Crystal & Space group & Case & Functional & Remark & Result \\
\hline
ZrC & Fm-3m & vacancy-mediated tungsten diffusion, occupying the Zr lattice site, associated with a missing Zr atom & r²SCAN & - & Bader charge of W (at the transition state) 1.64 e; magnetic moment of W (at the transition state) 0 μB; relaxation volume (at the transition state) 6.4 Å³; shortest W-C distance (at the transition state) 1.94 Å \\
pristine Mo(110) & - & W atom (bonded to 4 N, and to Mo of the surface) of intact adsorbed W(NtBu)2(NMe2)2, surface concentration Γ = 0.65 nm⁻² & r2SCAN on r2SCAN+rVV10 geometries & partly dissociated, with a bond stretched by over 18%; at best metastable, as a reacted form is lower & Bader charge of W (ground state) 1.50 e; Bader charge of W (with the core hole, counting its charge) 1.10 e; adsorbate's gain of Bader electrons with the core hole (which overstates the charge transfer) 1.11 \\
excess W atom in non-crystalline Zr2Al2O7 & - & charge state +4, averaged over the lowest-energy site in each cell & r²SCAN & a learned potential made the glass & Bader charge of W 2.47 e; net spin moment 1 μB \\
pristine W(110) & - & surface W atom (bonded to 10 W, and to N of the adsorbate; 0.1 Å above the adsorbate-free surface's top heavy atom) beside intact adsorbed BuNH2, surface concentration Γ = 0.88 nm⁻² & r2SCAN on r2SCAN+rVV10 geometries & - & Bader charge of W (ground state) 0.24 e; Bader charge of W (with the core hole, counting its charge) -0.34 e \\
pristine Cu(111) & - & W atom (in C4O4W; bonded to 4 C, and to 4 Cu of the surface) of the adsorbed product of the step W(CO)5* → W(CO)4* + CO* (earlier: W(CO)6 dissociates at its bond to CO), surface concentration Γ = 1.14 nm⁻² & r2SCAN on r2SCAN+rVV10 geometries & the product may have lower forms & Bader charge of W (ground state) 1.28 e; Bader charge of W (with the core hole, counting its charge) 0.89 e; adsorbate's gain of Bader electrons with the core hole (which overstates the charge transfer) 1.04 \\
excess W atom in non-crystalline Ru50Ti50 & - & seeded in the largest open-volume sites and relaxed, site-averaged & r²SCAN & a learned potential made the glass & Bader charge of W (at rest) -0.13 e; Bader volume of W (at rest) 18.1 Å³; magnetic moment of W (at rest) 0 μB; distance from W to its nearest atom (at rest) 2.46 Å \\
amorphous InGaZnO4 with 6.9 OH groups/nm² & - & W atom (in F4W; bonded to 4 F, and to 2 O of the surface) of the adsorbed product of the step O-H* + O-WF5* → (O)2WF4* + HF (earlier: WF6 binds at O-H and loses F as HF), surface concentration Γ = 0.86 nm⁻² & r2SCAN on r2SCAN+rVV10 geometries & one small patch, and a learned potential made the glass; the surface is metastable, as it has a lower form; the product may have lower forms & Bader charge of W (ground state) 3.27 e \\
excess W atom in non-crystalline Ta3N5 & - & charge state +6, averaged over the lowest-energy site in each cell & r²SCAN & a learned potential made the glass & Bader charge of W 2.62 e; net spin moment 0.0 μB \\